DFT results

| Formula | Symmetry | Theory | Remark | Result |
|---|---|---|---|---|
| CuGaSiO₄ | Imma, No. 74 | PBEsol+D3(BJ) | doubtful: it includes the strain energy of another functional's geometry | energy of formation -1.80 eV/atom |
| Ta2Co3Ni | R-3m | DFT (r2SCAN) | - | density of states within about 0.4 eV of the Fermi level 1.242 states/eV per atom; highest zone-centre vibration of the computed cell 388.0 cm⁻¹ |